First-principles data

TiWTe8 (P422, No. 89) | optB88-vdW (remark: without LO-TO splitting) | highest phonon wavenumber at q = 0 (without LO–TO splitting) 215 cm^-1
YGa2Al3N6 (Cm, No. 8) | PET-OMat-S (machine-learned potential) (remark: without LO-TO splitting) | highest phonon wavenumber at q = 0 (without LO–TO splitting) 728 cm^-1